1. HfTiS$_2$Se$_2$ [P2/m], nanosheet, 2 monolayers: r2SCAN+D3(BJ) ionization energy 5.78 eV
2. Si$_5$Ge$_2$C [P$\bar{4}$2m]: GFN1-xTB (tight binding) volume 19.3 Å³/atom
3. PbSiAs$_2$ [R3m], nanosheet, 1L: PBE+D3(BJ) calculated E$_g$ 0.23 eV
4. Zn$_3$SSe$_2$ [R3]: MACE-MPA-0 (machine-learned potential) volume 22.6 Å³/atom
5. InBAs$_2$ [R3m]: LDA average DOS within approximately ±0.2 eV of the Fermi level 0.129 states/eV per atom
6. Cd$_6$Se$_3$Te$_2$S [Cm]: Stillinger-Weber (force field) volume 29.1 Å³/atom
7. RuNbO$_4$ [F222]: MACE-MPA-0 (machine-learned potential) volume 12.6 Å³/atom
8. bcc Fe(111) [Im$\bar{3}$m], film thickness 5.6 Å: RPBE work function Φ 3.88 eV; vs expt.: work function 4.81 eV (bcc, single crystal, (111) face, photoemission)
9. SnSiGe2 [I-42d], (110) surface, 10.3 Å film, hydrogen-capped: GGA-PBEsol ionization energy 4.46 eV
10. LuSc$_3$Au$_4$Sn$_4$ [P$\bar{4}$3m]: GGA-PBE Hill-averaged shear modulus G$_H$ 43.38 GPa, Young's modulus E in the Hill approximation 111.8 GPa, maximum phonon frequency at Γ (simulation cell) 213.1 1/cm, ScAuSn–LuAuSn mixing energy (F$\bar{4}$3m endmembers as reference) 2.574 meV atom⁻¹, isotropic Poisson ratio (VRH) 0.289, longitudinal wave velocity of the polycrystalline aggregate 3.964 km s⁻¹
11. ordered W$_{0.5}$Mo$_{0.5}$Ge(10$\bar{1}$0) [P$\bar{3}$m1], film thickness 10.9 Å: GGA-PBEsol surface formation energy 1.95 J m⁻²
12. ZrScHg$_6$ [P$\bar{6}$m2], neutral Sc antisite on the Hg site (site 1 of 2), 24-site supercell: r²SCAN average DOS within approximately ±0.4 eV of the Fermi level 0.566 states/eV per atom
13. ordered In$_{0.5}$Ga$_{0.5}$Bi(001) [P$\bar{4}$m2], film thickness 19.1 Å: vdW-DF-cx (remark: doubtful: it includes the strain energy of another functional's geometry) surface formation energy 0.44 J m⁻²
14. Sc$_2$AlN$_3$(001) [I4/mmm], film thickness 13.1 Å: RPBE electron affinity 2.48 eV
15. Na$_2$Mg$_2$SbAs(110) [Pmma], film thickness 6.7 Å: GGA-PBEsol ionization energy 4.28 eV
16. ThRh$_2$Si$_2$ [I4/mmm]: r²SCAN heat of formation -1.15 eV/atom